Compound  System  Functional  Remark  F passivation (binding) energy vs. interstitial F at 5.1 Å depth in GaN, E_F − E_VBM = 0 in GaN, positive if bound [eV]
V_N–F complex near the pseudomorphic Al0.25Ga0.75N/GaN(0001) interface  at a depth of 1.6 Å in GaN, measured from interface 1 between its Ga face (0001) and Al0.25Ga0.75N  HSE06  one site in one model; not checked against measurements  7.03